(10-10) trigonal Cs2LaAgI6 surface (space group P-3m1), 14.5 Å slab by GGA-PBEsol -> surface energy 0.1 J/m²
Au4In (space group I4/m), (100) surface, 9.9 Å film by PET-OMat-S (machine-learned potential) -> surface energy 0.7 J/m²
(001) tetragonal MoNi2 surface (space group I4/mmm), 16.1 Å slab by MACE-MPA-0 (machine-learned potential) -> surface energy 2.4 J/m²
(11-20) rhombohedral La6NbO12 surface (space group R-3), 10.2 Å slab by GGA-PBEsol -> surface energy 0.9 J/m²
(100) tetragonal LaAuN surface (space group P4/nmm), 3.6 Å slab by HSE06 hybrid DFT (remark: doubtful: it includes the strain energy of another functional's geometry) -> surface energy 1.0 J/m²
(100) orthorhombic ruthenium diboride surface (space group Pmmn), 18.5 Å slab by r2SCAN+SOC (remark: doubtful: it includes the strain energy of another functional's geometry) -> surface energy 2.7 J/m²
LaZnAl (space group Pnma), (001) surface, 11.2 Å film by GGA-PBEsol -> surface energy 1.4 J/m²
(110) tetragonal Nb8Ni surface (space group I4/mmm), 13.5 Å slab by HSE06 hybrid DFT (remark: doubtful: it includes the strain energy of another functional's geometry) -> surface energy 2.6 J/m²